DFT results

AsF6Rh [R-3] by PBEsol => calculated Eg 1.14 eV
In4S4Si [Cc], -2% uniaxial strain parallel to [010] by PBEsol => mh* (harmonic average over directions) 0.308 m_0, strain energy per atom 0.721 meV/atom, uniaxial stress σ (positive in tension) -0.377 GPa